Formula	Symmetry	Case	Theory	Remark	Result
AlB2-type magnesium diboride	-	F incorporated on the B sublattice, 1 in 48	PET-MAD-S 1.6 (machine-learned potential)	-	substitution energy E_sub -1.7 eV
InGa4As3Sb2	R3m	(11-20) slab, 8.4 Å film	SG4	-	electron affinity 3.8 eV
WMoSSe3	P2_1/m	-	HISS	-	calculated band gap 1.6 eV
YbOBr (ytterbium oxybromide)	P4/nmm	Cl incorporated on the Br sublattice, 1 in 8	HSE06+D3(BJ)	4f levels left out	calculated HOMO-LUMO energy gap ΔE_HL 5.565 eV